Calculated properties

crystal & space group & theory & bulk elastic modulus [GPa] \\
\hline
Pb6Te5 & C2/m & r2SCAN+rVV10 & 31 \\
ZrNb4C4 & I4/m & r²SCAN & 232 \\
Cd3Zn2TeSe4 & C2 & r2SCAN+rVV10 & 56 \\
ScTaRu2 & Fm-3m & PBEsol & 224 \\
TiTaN & P3m1 & r²SCAN & 249 \\
CuIn2AsS2 & Cm & r2SCAN+rVV10 & 67 \\
CaCr4C4 & I4/m & PBEsol & 209 \\
NbVCo & Amm2 & r²SCAN & 195 \\